Calculated properties

Task: estimate the PBE result for KRbCo₂F₆ (space group Fm3̄m).
Answer: density 4.196 g/cm³, mean distance to the nearest neighbour 2.237 Å, lattice constant a 8.263 Å and mean distance from the Co site to its 6 nearest neighbours 2.066 Å

Q: What does PBE+D3(BJ) give for Sn₃SSe₅ (space group P3m1) (uniaxially strained by -4.5% along [0001], zero transverse strain) (remark: doubtful: the gap is so narrow that the bands may be inverted)?
A: The hole mass (harmonic mean over directions) is 0.479 m_e.

Task: estimate the PBE result for Ta2NbCrN4 (space group P3m1) (-1.5% biaxial strain in the (11-20) plane).
Answer: strain normal to the (11-20) plane 1.751 %

Task: estimate the LDA result for CuBiPCl (space group P3m1).
Answer: hole mass (harmonic mean over directions) 0.508 m_e

Task: estimate the r2SCAN result for Sc₃AlN₄ (space group I4/mmm) ((001) in-plane biaxial strain of +1%).
Answer: lowest optical phonon at the zone centre (negative if imaginary) -149.5 cm⁻¹

Q: What does PBE give for WMoO₆ (space group C2/m)?
A: The volume is 13.8 Å³/atom.

Q: What does MACE-MPA-0 (machine-learned potential) give for InSn₃ (space group Fm3̄m) (uniaxial strain ∥ [111]: +1.6%)?
A: The energy relative to the unstrained cell is 0.706 meV/atom and the uniaxial stress, positive in tension is 0.498 GPa.

Task: estimate the PBEsol result for WMoCSi (space group P3m1).
Answer: lowest optical phonon at the zone centre (negative if imaginary) 168.7 cm⁻¹